Simulation summary

hybrid DFT (HSE06) run on Cd2Hg2SeTe3 (No. 38), Te_Cd^{×} defect (next to 2 Se and 2 Te), supercell of 32 atoms finished: calculated maximum gap around the Fermi energy = 0.789 eV, calculated energy separation between the highest filled and lowest empty states = 0.789 eV, net spin magnetic moment per cell = 2 μB, largest atomic spin magnetic moment = 0.854 μB
HISS run on Zr2PtGa3 (No. 194) finished: N(E) within ~0.4 eV of EF = 0.551 states/eV per atom
SevenNet-l3i5 (machine-learned potential) run on Cr2C (I4/mcm) finished: formation energy from the elements = -0.1 eV per atom
MS-PBEl run on In3NP2 (Imm2), (100) surface, 7.9 Å film finished: E_vac − E_CBM = 4.1 eV
DFT (r2SCAN) run on RbAuBr4 (P21/c), (001) surface, 17.5 Å film finished: ionization energy = 7.0 eV
MACE-MPA-0 (machine-learned potential) run on Cu2SnBi (No. 164) finished: G_Hill = 21.17 GPa, Hill Young's modulus EH = 57.23 GPa, elastic constant C11 = 89.65 GPa, elastic constant C12 = 61.39 GPa, elastic constant C13 = 45.47 GPa, elastic constant C33 = 95.33 GPa
PET-MAD-S 1.6 (machine-learned potential) run on ScZrInGa (No. 99) finished: volume per atom = 20 Å^3/atom
HISS run on Mg5GaSn (No. 123) (remark: doubtful) finished: N(E) within ~0.4 eV of EF = 0.214 states/eV per atom
hybrid DFT (HSE06) run on InGa2PSb2(010) (No. 8), film thickness 8.5 Å finished: E_vac − E_CBM = 3.6 eV
DFT (r2SCAN) run on ordered Sn0.5Ge3.5C (No. 119) finished: calculated band gap Eg = 0.0 eV
DFT (PBEsol) run on ScTiNi (P-62m), Nb substituting for Sc, 1 in 9 finished: energy of substitution = 0.9 eV
DFT (PBEsol) run on Bi4V2O11 (No. 2), v_O^{×} defect (site 4 of 6), 34-atom host supercell, chemical potentials taken from the elemental phases finished: energy of formation = 5.3 eV
DFT (PBEsol) run on Pd5Se (C2/m) finished: bulk modulus B = 177 GPa
r2SCAN-L run on Ta4Nb4AsP7 (Cm), Mo substituting for Ta (site 2 of 4), 1 in 8 finished: N(E) within ~0.4 eV of EF = 0.271 states/eV per atom
r2SCAN+SOC run on ordered Ta0.2Nb0.8Mo(110) (No. 123), film thickness 9.0 Å (remark: doubtful) finished: N(E) within ~0.2 eV of EF = 0.866 states/eV per atom
DFT (r2SCAN) run on A15 V3Pt (No. 223), Cr_Pt defect, on 1 of 8 sublattice sites finished: N(E) within ~0.4 eV of EF = 1.018 states/eV per atom